formula	symmetry	case	lab value	method	remark	result
Ti2NbRu6Al3	P-3m1, #164	-	-	r2SCAN+SOC	-	DOS near EF (about ±0.4 eV) 0.663 states/eV per atom
Mg7Zn2Al2	C2/m, #12	(1 0 0)-oriented surface, 10.6 Å film	-	r²SCAN	-	work function Φ 3.77 eV
AgAlTe2	I-42d	Fe substituting for Ag, 1 in 8	undoped AgAlTe2 (chalcopyrite, I-42d): band gap = 2.27 eV (direct)	GGA-PBEsol	doubtful	calculated width of the largest electronic gap close to EF 0.390 eV
ZrTaN3	Pnma, #62	(1 0 0)-oriented surface, 5.7 Å film	-	PET-MAD-S 1.6 (machine-learned potential)	-	specific surface energy 1.31 J m⁻²
NbMoW4CN5	Pm	-	-	PET-MAD-S 1.6 (machine-learned potential)	-	bulk modulus K 303 GPa
BaGa3Al4	P4/mmm	neutral Ga vacancy (8-fold site), 32-atom cell	-	r²SCAN	doubtful	DOS near EF (about ±0.4 eV) 0.233 states/eV per atom
Ir2RhCo3	P3m1, #156	(11-20)-oriented surface, 3.9 Å film	-	MACE-MPA-0 (machine-learned potential)	-	specific surface energy 2.46 J m⁻²
AgTaN2	I-42d, #122	-	-	PET-OMAD-S (machine-learned potential)	-	bulk modulus K 136 GPa